Calculated properties

r²SCAN+rVV10 gives a single adatom of Ga on a one-layer-thick WS$_{2}$ sheet a shortest distance to an S atom at the transition state of the lowest-barrier hop of 2.69 Å, an elevation above the unadsorbed surface's outermost atom at the activated state of the easiest hop of 2.18 Å, a Bader charge at the saddle point of the lowest-barrier hop of 0.53 e and a magnitude of the Hirshfeld atomic spin population N↑ − N↓ of the adatom at the easiest hop's saddle point of 0.27 Bohr magnetons.